First-principles data

formula; symmetry; system; method; remark; result
GaN(101̄0) with NH₂ singly capping each uppermost Ga and H singly capping each uppermost N, at an adsorbed HF loading of 8.1 per nm²; -; cell area 0.99 nm²; HSE06//r²SCAN+rVV10; -; "highest occupied state of the slab's upper half relative to the vacuum level -5.11 eV; E_LUMO − E_vac for the upper half of the slab -1.29 eV"
amorphous HfO₂ loaded with 7.5 nm⁻² HCl, starting from the bare surface; -; recoil ejection of HfCl4 from the surface, HfCl₄ with its shared ligands kicked outward normal to the surface, its Hf bonded to 2 surface Cl atoms and its Cl atoms making 2 bonds to surface Hf, Hf 2.09 Å under the uppermost atom, 1.19 nm², 0 K; HSE06 on r²SCAN geometries; "not checked against measurements; a learned potential made the glass"; unrelaxed removal energy of neutral HfCl₄ (all atoms fixed) 4.24 eV
Se diffusion along the Σ5(210)[001] STGB in fcc Ag; -; -; PBEsol; the same calculation in r2SCAN missed its lab check; migration energy of the Se–vacancy pair on Ag sites along [001] 0.69 eV
chlorine diffusing along a symmetric Σ3 (111)[11̄0] tilt boundary in FCC iridium; -; -; PBEsol; the same calculation in r2SCAN missed its lab check; "ΔE_sub of Cl relative to the most stable Cl state there 0.22 eV; ΔE(Cl_Ir–V_Ir) vs. the lowest-energy Cl configuration there 0.00 eV"
cubic (B1) Al₀.₇₅Sc₀.₂₅N with 8.33% cation-site Si and 8.33% anion-site C substitution; -; stress-free, Al₃₂Sc₁₂Si₄C₄N₄₄ SQS supercell, one configuration; LDA; not checked against measurements; unit-cell parameter a 4.147 Å
reaction Ru(dmpd)2* + O* → Ru(CH3C(CH)CHC(CH2)CH3)(dmpd)* + OH* on Ru(0001) precovered with 5.0 O per nm²; -; 1.59 nm² cell, dmpd: 2,4-dimethylpentadienyl; harmonic transition-state theory on optB88-vdW//rev-vdW-DF2; "the same calculation in rev-vdW-DF2 missed its lab check on clean surfaces' barriers; may be too fast, as any rise to the separated fragments isn't counted"; "log10 of the forward reaction rate per site in s⁻¹ at unit coverages and 200 °C 1.1; log10 of the forward reaction rate per site in s⁻¹ at unit coverages and 300 °C 3.2; log10 of the forward reaction rate per site in s⁻¹ at unit coverages and 400 °C 4.7"
(2×1)-reconstructed Ge(100) surface with each dimer capped by one SH and one H and all SH on the same side of the row; -; band of the S-H stretch of weakly hydrogen-bonded SH bonded to Ge (one mode per cell) at the reacting site before the step S-H* + HfCl4 → S-HfCl3* + HCl, simulation cell of 1.3 nm²; PBEsol; not checked against measurements; surface-normal component of the infrared intensity per cell 0.2 km/mol
glassy In₂O₃; -; "O atom (bonded to 3 In; 3.83 Å from the defect) at two interstitial H from a split H2 (charge 0; as one H on metal and a hydroxyl; the metals nearest to either H are In at 1.9 Å, In at 2.1 Å, In at 2.6 Å, In at 2.6 Å and In at 3.1 Å)"; LAK on r²SCAN geometries; "such values missed their lab check; a learned potential made the glass; includes a lasting rearrangement of the glass"; NQCC C_Q for ¹⁷O 2.54 MHz
extra O atom at an interstitial site near the amorphous La₂O₃/amorphous SiO₂ interface; -; in amorphous La₂O₃, 5.3 Å away from interface 1, relaxed coordination 3 × La + 1 × O in charge state +2 and 4 × La in charge state -2; r2SCAN; "one site in one model; the same calculation in HSE06 missed its lab check"; effective correlation energy U (negative for negative-U behavior), charge state +1 -0.95 eV
monoclinic gallium oxide; -; S_{O}, charge +3, spin 1/2, on the O site with 3 Ga at a mean 1.91 Å, about C1 symmetry, nucleus: O with 3 Ga at 1.86 to 1.98 Å, 2.7 Å from the atom with the most spin; DD-PBE0 on HSE06 geometries; this charge is never the stable one; "¹⁷O A_iso -17.0 MHz; electron–nuclear dipolar coupling constant T for ¹⁷O (A∥ = A_iso + 2T) -11.7 MHz; nuclear quadrupole coupling constant of ¹⁷O 4.19 MHz; N↑ − N↓ in the atom's Voronoi cell 0.069 electrons"
reactant complex of the gas-phase abstraction MoH2(EtCp)2 + O → MoH(EtCp)2 + OH; -; 2S+1 = 3; r²SCAN-D4//ωB97X-D3(BJ); not checked against measurements; 298 K enthalpy referenced to the isolated reactants -173.8 kJ/mol
W substituting for Al at the Al₃Sc(111)/Ta-terminated WC-type TaN(0001) coincidence interface; -; one impurity atom per 0.87 nm², near-coincidence match of 1:4 surface cells, in-plane rotation 0°, misfit accommodated by straining TaN -1.6% and -1.6%; PBEsol; "the same calculation in r2SCAN missed its lab check; an idealized interface, with no sites tried inside the TaN; the conductor would break within itself first"; Rice-Wang embrittlement energy per solute atom, signed negative for embrittlers and positive for cohesion enhancers, solute ending up on the Al₃Sc fracture surface 0.10 eV
a-In–Ga–Zn–O with cation ratio In:Ga:Zn = 2:1:3; -; "O atom (bonded to 1 Ga and 3 Zn; 3.59 Å from the defect) at an O vacancy holding two H (charge +2; as one H on metal and a hydroxyl; the missing O was bonded to 3 In and 1 Zn; nearest metals In at 2.1 Å, In at 2.1 Å, Zn at 2.5 Å, In at 2.6 Å and Zn at 3.2 Å)"; r2SCAN; "such values missed their lab check; a learned potential made the glass"; "NQCC C_Q for ¹⁷O -3.13 MHz; EFG asymmetry parameter η 0.64"
In-Ga-O in the amorphous phase (In:Ga at. ratio 1:2); -; "O atom (bonded to 3 Ga; 2.10 Å from the defect) at an O vacancy (charge 0; the missing O was bonded to 1 In and 2 Ga; nearest metals Ga at 1.6 Å, In at 1.7 Å, Ga at 1.9 Å, Ga at 3.0 Å and Ga at 3.4 Å)"; r2SCAN; "such values missed their lab check; a learned potential made the glass"; "NQCC C_Q for ¹⁷O 4.78 MHz; EFG asymmetry parameter η 0.40"
a-In–Ga–Zn–O with cation ratio In:Ga:Zn = 3:1:1; -; "In atom (bonded to 5 O; 3.23 Å from the defect) at an O vacancy with one H 3.9 Å away (charge -1; as H on metal; the missing O was bonded to 2 In and 1 Zn; the metals nearest to the vacant site are Ga at 1.1 Å, Zn at 1.8 Å, Zn at 2.0 Å, In at 3.3 Å and Zn at 3.4 Å)"; r2SCAN; "such values missed their lab check, which had only other elements; a learned potential made the glass; it may ionize in a larger cell; metals trap two of the electrons, and in HSE06 such forms are almost never as stable as charge +1"; "¹¹⁵In nuclear quadrupole coupling constant (C_Q) 173 MHz; EFG asymmetry parameter η 0.87"
an extra Co atom in amorphous Na2Si2O5; -; charge +3, Fermi level at mid-gap, mean over cells' lowest sites; r2SCAN; "not checked against measurements; a learned potential made the glass"; "E_sol (ref. bulk Co) 3.95 eV; incorporation energy relative to an isolated Co atom -0.68 eV"
bare (101̄0) β-Si₃N₄; -; "Cl atom (in Cl2Si; bonded to Si; one of 2 alike) of reacted SiCl4 (split into Cl2Si (on N) and 2 × Cl (on Si)), coverage = 0.76/nm2"; r²SCAN ΔSCF on r²SCAN+rVV10 geometries; "not checked against measurements; other products may be lower"; "Cl 2p3/2 binding energy shift relative to Cl bonded to Si in gas-phase SiCl₄ -1.01 eV; initial-state term of ΔE_B(Cl 2p3/2) relative to Cl attached to Si in SiCl₄ gas 0.22 eV; final-state effect on the Cl 2p3/2 core-electron binding energy shift from Cl bonded to Si in gaseous SiCl₄ -1.23 eV"
zircon-type hafnium silicate; -; Sb_{Hf}, overall spin moment 1 μB when the defect charge is 0, 0 μB when it is -1; r2SCAN; "one charge is never the lowest (negative U); such energies were too low in their lab check"; "vertical emission energy for recombination of a conduction band electron with the defect in charge state 0 2.40 eV; vertical photoionization energy for electron emission from charge state -1 4.58 eV; E_em for hole capture at q = -1 (vertical, if radiative) 1.42 eV; Franck-Condon photoionization energy for hole release from charge 0 3.60 eV"
β-ZrF4(-111); -; reaction Zr(Me2amd)3* + F* → Zr vacancy + ZrF(Me2amd)3(g) (Me2amd = N,N'-dimethylacetamidinate) at a top Zr atom (originally bonded to 6 F), 1.80 nm² cell; ωB97M-V//r²SCAN+rVV10; not checked against measurements; energy cost of releasing the etch product from the surface into the gas phase 3.18 eV
F occupying the oxygen site in underdense a-InGaZnO₄ (ρ = 4.75 g cm⁻³); -; -; HISS; "a learned potential made the glass; not checked against measurements"; standard deviation over sites of the Fermi level, counted upwards from the conduction band minimum, at which the ion takes two electrons and parts into a neutral O vacancy and a distant ion (charge +1) 0.27 eV
TiO₂ with an amorphous structure; -; one triplet O2 molecule, at one cell's bottleneck, in a ring of 6 Ti and 6 O atoms, centred 1.53 Å from the nearest atom of the undisturbed glass, closest contact O to O 2.27 Å, at the transition state; r²SCAN+rVV10; "a learned potential made the glass; bonds of the glass change; the search can miss sites where the gas takes an electron or reacts; a lower path may be missing"; "rigid-host harmonic ω_max of the guest 1380 cm-1; harmonic wavenumber ν̃ of the 2nd highest guest mode in a rigid glass matrix 330 cm-1; ω_harm of the guest (3rd highest mode, fixed host) 270 cm-1; harmonic vibrational frequency of the guest's 4th highest mode with the glass atoms frozen 260 cm-1; harmonic vibrational frequency of the guest's 5th highest mode with the glass atoms frozen 180 cm-1"
CaF2; Fm-3m; vacancy of F next to a vacancy of F, in its lowest form at each charge; DD-r²SCAN; not checked against measurements; "V_rel (q = 0) 2.9 Å³; biaxial strain coefficient of the defect formation energy ((001) plane, tensile positive), lowest value over all orientations, charge state 0 -46 meV/%; biaxial strain coefficient of the defect formation energy ((001) plane, tensile positive), highest value over all orientations, charge state 0 -14 meV/%; rate of change of the formation energy with uniaxial-stress tensile strain along [110], q = 0, lowest value over orientations -22 meV/%; rate of change of the formation energy with uniaxial-stress tensile strain along [110], q = 0, highest value over orientations -4 meV/%"
In-Zn-O in the amorphous phase (In:Zn at. ratio 5:1); -; "O atom (of a hydroxyl; neighbours Zn at 2.01 Å (which has 4 O), In at 2.08 Å (5 O), Zn at 2.30 Å (5 O); H at 1.000 Å; 1.0 Å from the defect) at interstitial H (charge -1; as a hydroxyl; nearest metals Zn at 2.5 Å, Zn at 2.6 Å, In at 2.7 Å, In at 2.7 Å and In at 2.8 Å)"; HSE06 ΔSCF on r²SCAN geometries; "a learned potential made the glass; it may ionize in a larger cell; metals trap two of the electrons, and in HSE06 such forms are almost never as stable as charge +1; without the cell's charged background, about 0.2 eV higher per unit of positive charge"; E_B(O 1s) − ⟨E_B(O 1s, defect-free film)⟩ 0.37 eV
elementary step TiCl₄* + SiI₃* → TiCl₃* + SiClI₃* on Si/Ti-terminated Ti₅Si₃(0001); -; -; RPBE//rev-vdW-DF2; "this method puts whole depositions too far uphill; the program warned about an electronic state; an adsorbed state has a lower form, perhaps behind a barrier; a pose with a barely broken bond is lower"; ΔE_rxn (species adsorbed separately) 1.04 eV